{"compound": "alpha-quartz SiO₂", "space_group": "P3₂21", "system": "As–vacancy complex (AsSi–VSi), defect charge 0, electron spin 1/2, point symmetry ~C1", "method": "PBEsol on HSE06 geometries", "net spin on all the As atoms [electrons]": 0.00, "net spin on all the O atoms [electrons]": 0.99, "net spin on all the Si atoms [electrons]": 0.01}
{"compound": "zinc-blende GaAs", "system": "vacancy–H complex (Vac_As–Hᵢ), defect charge -1, electron spin 1/2, point symmetry ~C1", "method": "HSE06", "remark": "this charge is never the stable one", "net spin on all the As atoms [electrons]": 0.35, "net spin on all the Ga atoms [electrons]": 0.58, "net spin on all the H atoms [electrons]": 0.07}
{"compound": "4H-SiC", "system": "As–N complex (AsSi–NC), polytype: 4H, defect charge: +1, total spin: 1/2, C site: hexagonal, Si site: quasi-cubic, approx. defect point group: Cs", "method": "DD-PBE0 on HSE06 geometries", "net spin on all the As atoms [electrons]": 0.37, "net spin on all the C atoms [electrons]": 0.24, "net spin on all the N atoms [electrons]": 0.24, "net spin on all the Si atoms [electrons]": 0.15}